First-principles data

Within r2SCAN, Ti10Si7 [P-31m, trigonal] is found to have a shear modulus of 97.8 GPa, a Young's modulus of 240 GPa, a Poisson ratio of 0.23, a density of 4.35 g/cm³, a hydrostatic bulk modulus of 147 GPa and a universal anisotropy index of 0.24.

Within r2SCAN+rVV10, Bi2GaIn6 [Amm2, orthorhombic] is found to have an energy of formation of 0.05 eV/atom.

Ta14WRu [Cmmm] was studied in r2SCAN, where its energy of formation equals -0.09 eV/atom.

TaRb2Br5Cl [I4mm, tetragonal] was studied in r2SCAN+rVV10, where its mean spins with what they induce (Ta) equals 1 μB.